Computed values

* restructured amorphous Si$_{3}$N$_{4}$ surface with F and NH, at a HF coverage of 1.7 nm⁻², 1.16 nm² supercell: r2SCAN+rVV10 (remark: a rebuilt layer, which a real surface needn't reach; one patch of a glass that a learned potential made) number of broken back bonds in the cell 8